Computed values

Within r²SCAN+rVV10, a 2D sheet of Mo2SSe2Te [#8] (layer count 2) (remark: doubtful) is found to have an E_vac − E_CBM of 4.12 eV.

Within DFT-PBEsol, substitutional Au on the Ta site (6-fold site) in Ta4AlC3 MAX phase (x_Au = 3.12%) is found to have a DOS within ~0.4 eV of EF of 0.289 states/eV per atom.

Within PET-MAD-S 1.6 (machine-learned potential), Ruddlesden–Popper Cs2PbCl2I2 is found to have a volume per atom of 44.2 Å³/atom.

Within SevenNet-l3i5 (machine-learned potential), Zn4SSeTe2 [#38] is found to have a formation energy from the elements of -0.58 eV per atom.

Within DFT-r2SCAN, a neutral C-on-N antisite (site 3 of 5) in Hf4Ti2CN5 [P1] (24-atom cell) is found to have a mean outward NN displacement Δr around the defect of -0.016 Å and a greatest distance moved by any host atom of 0.029 Å.

A neutral Co vacancy (site 1 of 3) in La2Co3NiSi4 [#115] (cell size N_atoms = 30) was studied in DFT-PBEsol, where its DOS within ~0.4 eV of EF equals 0.786 states/eV per atom, its spin polarization near the Fermi level equals 0.25 %, its total spin magnetic moment of the cell equals 2.399 μ_B and its highest spin moment of any atom equals 0.546 μ_B.

Within DFT-PBEsol, CaMg5As4 [#164] is found to have an elastic stiffness constant C13 of 28.40 GPa, an elastic stiffness constant C33 of 90.60 GPa, an elastic stiffness constant C44 of 32.37 GPa, a ν (Hill average) of 0.263, a vL (polycrystal) of 5.234 km s⁻¹ and a speed of sound (shear waves, polycrystal) of 2.967 km s⁻¹.

Substitutional Ta on the Zr site (site 2 of 2) in hexagonal ZrPt3 (substituted fraction x = 1/8) was studied in WC, where its DOS within ~0.4 eV of EF equals 0.269 states/eV per atom.